When monoclinic La₂Sn₅ (P2/m, monoclinic) is calculated with HISS, the average DOS within approximately ±0.4 eV of the Fermi level is 0.372 states/eV per atom. When the (100) surface plane of tetragonal Hg₂Te₃Zn (I4̄m2, tetragonal) (9.0 Å thin film) is calculated with DFT-HSE06, the surface energy per unit area is 0.2 J/m2.